Calculated properties

DFT (PBEsol) gives the band of the rock of CH2 bonded to C and N (mixed with the rock of CH3 bonded to C; the higher in wavenumber of 2 such; one mode per cell) at the reacting site after the step O-SiMe3* + SiH2(NEt2)2 → O-SiH2(NEt2)* + SiMe3(NEt2) (earlier: SiMe3(NMe2) binds at O-H and loses NMe2 as HNMe2) on (101) surface of α-cristobalite SiO2 with 4.9 Q³ silanols/nm² (in-plane cell area of 1.6 nm²) (remark: not checked against measurements; the product may have lower forms; rough, from few k-points) an infrared intensity (per cell, summed over both in-plane directions) of 27 km/mol.